First-principles data

Within r2SCAN meta-GGA, cubic Co5CuTe8 (space group F-43m) is found to have a volume of 22 Å³/atom.

a triclinic MgMo6Se8(001) slab (space group P-1) was studied in r2SCAN meta-GGA, where its surface energy equals 0.3 J/m2.

monoclinic AgO12Pd7 (space group P2/m) was studied in r2SCAN meta-GGA, where its volume equals 11 Å³/atom.

Within r2SCAN meta-GGA, orthorhombic GePtSc (space group Pnma) is found to have a density of 9.97 g/cm³, an energy above competing phases of -90 meV/atom, a cohesive energy of 5.68 eV/atom and a states at Fermi level of 0.37 per eV per atom.

monoclinic As31In31MnSe (space group Cm) was studied in r²SCAN+rVV10, where its density equals 5.56 g/cm³, its energy above competing phases equals 12 meV/atom, its cohesive energy equals 3.23 eV/atom and its states at Fermi level equals 0.00 per eV per atom.

cubic AgCr2O4 (space group Fd-3m) was studied in r2SCAN meta-GGA, where its net magnetic moment equals 0.7 μB/atom.

monoclinic BiC8Hf4Lu4Sc2 (space group P2/m) was studied in r2SCAN meta-GGA, where its net magnetic moment equals 0.0 μB/atom.

Within r²SCAN+rVV10, trigonal C3HB2N2 (space group P-3m1) is found to have a volume of 7 Å³/atom.

ReAsTeO7 (space group Pc) was studied in r²SCAN+rVV10, where its volume equals 16 Å³/atom.

a monoclinic AgAlGaNaO4(010) slab (space group Pc) was studied in r2SCAN meta-GGA, where its surface energy equals 1.1 J/m2.

Within HSE06 hybrid DFT, HgAl2O4 (space group Fd-3m) is found to have a calculated least direct gap of 2.92 eV and a calculated band gap with spin-orbit coupling of 2.84 eV.

Within DFT (PBEsol), rhombohedral Pr3Si2 (space group R-3) is found to have a volume of 27 Å³/atom.

orthorhombic Al3BBeNiO8 (space group Pmc21) was studied in r²SCAN+U, where its bulk modulus equals 220 GPa.

monoclinic Al4Cu3Ga7H12N4Se16Te2 (space group C2) was studied in rev-vdW-DF2, where its depth of a free layer's highest filled level below the vacuum's equals 2.19 eV, its step in the vacuum level across a free layer equals 0.00 eV, its calculated excess of a free layer's band gap over the crystal's equals -0.10 eV, its net moment of a free layer equals 0 μB per nm² and its exfoliation energy equals 25.2 meV/Å².

Within r2SCAN meta-GGA, cubic BPd2 (space group Pa-3) is found to have a density of 10.09 g/cm³, an energy above competing phases of 31 meV/atom, a cohesive energy of 5.04 eV/atom and a states at Fermi level of 0.27 per eV per atom. In the lab, BPd2 (orthorhombic, Pnnm) shows a density of 9.93 g/cm³ (theoretical density).

A neutral O monovacancy (V_O) in trigonal BLaO5Si (space group P31) (O-rich) was studied in r2SCAN meta-GGA, where its formation energy equals 5.9 eV.